First-principles data

r²SCAN predicts that orthorhombic HgNa₂Sn (Cmcm, orthorhombic) (temperature: 300, doping: 20) has a complexity factor with 10²⁰ electrons per cm³ at 300 K of 3.4, a complexity factor with 10²⁰ holes per cm³ at 300 K of 7.4 and a two-signed Seebeck coefficient at 300 K of 7 μV/K. r²SCAN predicts that monoclinic Bi₂PoTe₂ (C2/m, monoclinic) (temperature: 300, doping: 20) has a complexity factor with 10²⁰ electrons per cm³ at 300 K of 4.4, a complexity factor with 10²⁰ holes per cm³ at 300 K of 11.9, a ratio of the best axis's peak power factor with holes at 300 K to the worst axis's at that doping of 3.4 and a two-signed Seebeck coefficient at 300 K of 0.0 μV/K.